- hydroxylated monoclinic HfO2(-111), with 2.3 terminal OH and 2.3 bridging OH per nm², reaction MoCl5 → MoCl4* + Cl*, 1.31 nm² cell: rev-vdW-DF2//r²SCAN+rVV10 (remark: r2SCAN+rVV10 missed its lab check on barriers; a higher saddle may lie on the way; an unconfirmed saddle; includes a rearrangement of the surface; other bonds change too; the saddle covers only part of the step; the saddle may be that of another motion) activation energy E_a referenced to the adsorbed state 0.31 eV
- TiN(111), with a full layer of O in the places of the next N, and H on one O in three, carrying the product of Ru(chd)(CO)3 → Ru(chd)(CO)2* + CO, reaction Ru(chd)(CO)2* + H2 → Ru(chd)(CO)(H2)* + CO, 0.93 nm² cell: r²SCAN+rVV10 (remark: not checked against measurements; the ligand could probably leave far faster unaided; the saddle may be that of another motion) activation energy E_a referenced to the adsorbed state 1.77 eV, E_TS relative to the separated reactants 1.66 eV, largest step barrier relative to a minimum on the path 1.83 eV
- Ru(0001), with a full layer of H in fcc hollows, reaction Ru(dmbd)(CO)3 → Ru(dmbd)(CO)2* + CO* (Ru(dmbd)(CO)3 = tricarbonyl(2,3-dimethylbutadiene)ruthenium), 1.01 nm² cell: r²SCAN+rVV10 (remark: this method missed its lab check on barriers; the saddle may be that of another motion) activation energy E_a referenced to the adsorbed state 0.90 eV, E_TS relative to the separated reactants 0.21 eV
- Si(100)-(2×1), with one H on each dimer atom, reaction C4H10O3P* + H2O → BuPO3H2 + OH* at a full inhibitor layer of butylphosphonic acid (bound by BuPO3H2 + H* → PC4H10O3* + H2; 5.1 per nm²), 1.18 nm² cell: r²SCAN+rVV10 (remark: this method missed its lab check on layers' densities and losses) activation energy E_a referenced to the adsorbed state 1.03 eV, E_TS relative to the separated reactants 0.60 eV, adsorbed-product state energy with respect to the isolated reactants -0.60 eV, reaction energy from the separated reactants to the separated products 0.75 eV, E_des of the gaseous product 1.35 eV
- clean W(110), reaction MoCl5 → MoCl5* (between the inhibitors) at a full inhibitor layer of FC6H4NH2 (bound by FC6H4NH2 → C6H5NF* + ½ H2; 2.7 per nm²), 1.48 nm² cell: r²SCAN+rVV10 (remark: not checked against measurements; the adsorbed precursor is ionized, so this holds only at about one per cell; the inhibitors move aside, over an unknown barrier; the top may be a constrained point on the way into the layer) activation energy E_a referenced to the adsorbed state 1.48 eV
- β-Si3N4(0001) with 6.0 OH and 6.0 NH per nm², carrying the product of O-H* + MoCp2H2 → O-MoH(C5H5)2* + H2, reaction MoH(C5H5)2* + H2 → MoH2(C5H5)* + CpH, 1.50 nm² cell: optB88-vdW//r²SCAN+rVV10 (remark: not checked against measurements; the slab has a lower form) activation energy E_a referenced to the adsorbed state 2.07 eV, E_TS relative to the separated reactants 1.97 eV, reaction energy from the separated reactants to the separated products 1.56 eV
- amorphous SiO2 with 4.1 OH per nm², carrying the product of O-H* + Mo(MeCp)(CO)2(NO) → O-Mo(CO)2(NO)* + MeCpH, reaction Mo(CO)2(NO)* + H2 → MoH(CO)2(NO)* + H* (with that H on an atom that held the fragment), 1.45 nm² cell: r²SCAN+rVV10 (remark: not checked against measurements; one patch of a glass that a learned potential made; the slab has a lower form) activation energy E_a referenced to the adsorbed state 0.98 eV, E_TS relative to the separated reactants 0.67 eV, adsorbed-product state energy with respect to the isolated reactants 0.55 eV